First-principles data

DFT (r2SCAN) run on trigonal Ni2Fe7 in P-3m1, #164, (10-10) face finished: work function Φ = 4.3 eV
DFT (r2SCAN) run on monoclinic Hg2Sr5 in C2/c, #15, (111) face finished: work function Φ = 2.5 eV
DFT (r2SCAN) run on monoclinic TiZr5N6 in C2/m, #12, (131) face finished: work function Φ = 2.2 eV
DFT (PBEsol) run on hexagonal Zr2CAs in P63/mmc, #194, (10-12) face finished: work function Φ = 3.3 eV
DFT (r2SCAN) run on tetragonal Ir3NiSi2 in P-4m2, #115, (112) face, spin-restricted finished: work function Φ = 5.1 eV
DFT (r2SCAN) run on monoclinic Hf4BN3 in C2/m, #12, (101) face finished: work function Φ = 2.7 eV
DFT (r2SCAN) run on TmScIn in P63/mmc, (11-24) surface finished: work function Φ = 3.7 eV
r2SCAN+rVV10 run on Sb2AsTe in R-3m, (11-20) surface finished: work function Φ = 4.4 eV
DFT (r2SCAN) run on cubic InAg2Mg in Fm-3m, #225, (210) face finished: work function Φ = 4.1 eV
DFT (r2SCAN) run on Ho2W2C3 in C2/m, (001) surface finished: work function Φ = 4.5 eV
DFT (r2SCAN) run on Heusler AlNbCo2, (331) face finished: work function Φ = 4.4 eV
DFT (r2SCAN) run on A15 V3Sb, (221) face finished: work function Φ = 4.1 eV
DFT (r2SCAN) run on cubic Zr3MgN in Pm-3m, #221, (110) face finished: work function Φ = 3.4 eV
DFT (r2SCAN) run on TcCoGe4 in I4/mcm, (102) surface, no spin finished: work function Φ = 4.7 eV
DFT (r2SCAN) run on GaZr3N4 in Pm-3m, (110) surface finished: work function Φ = 2.6 eV
r2SCAN+rVV10 run on Sc3Zn2Al in Cmmm, (100) surface finished: work function Φ = 4.0 eV
DFT (r2SCAN) run on tetragonal PdTh2 in I4/mcm, #140, (332) face finished: work function Φ = 3.3 eV
DFT (PBEsol) run on Pr2Pt2In in P4/mbm, (100) surface finished: work function Φ = 3.8 eV
DFT (r2SCAN) run on tetragonal BeFe2 in I4/mcm, #140, (112) face finished: work function Φ = 4.3 eV
DFT (r2SCAN) run on tetragonal MnMo5 in P4/mmm, #123, (213) face finished: work function Φ = 4.0 eV
DFT (r2SCAN) run on A15 IrV3, (211) face finished: work function Φ = 4.3 eV
DFT (PBEsol) run on cubic FeV3 in Pm-3n, #223, (211) face, spin-restricted finished: work function Φ = 4.2 eV
DFT (r2SCAN) run on Nd2Rh3Al9 in Cmcm, (310) surface finished: work function Φ = 3.5 eV
DFT (r2SCAN) run on tetragonal Au4V in I4/m, #87, (231) face finished: work function Φ = 4.8 eV
DFT (r2SCAN) run on orthorhombic Mo3Ta in Immm, #71, (121) face finished: work function Φ = 3.9 eV
DFT (r2SCAN) run on tetragonal PdHf2 in I4/mcm, #140, (310) face finished: work function Φ = 3.8 eV
r2SCAN+rVV10 run on rhombohedral Sn3Ag4Se8 in R-3m, #166, (10-11) face finished: work function Φ = 4.9 eV
DFT (r2SCAN) run on orthorhombic IrTiGe in Pnma, #62, (112) face finished: work function Φ = 4.6 eV
DFT (PBEsol) run on tetragonal Ga2MgY2 in P4/mbm, #127, (211) face finished: work function Φ = 3.6 eV
r2SCAN+rVV10 run on tetragonal In4Te in I4/m, #87, (210) face finished: work function Φ = 4.0 eV
DFT (r2SCAN) run on monoclinic Sc6CN2 in C2/m, #12, (10-1) face finished: work function Φ = 3.4 eV
DFT (r2SCAN) run on orthorhombic Pd2CaSi in Pnma, #62, (011) face finished: work function Φ = 2.7 eV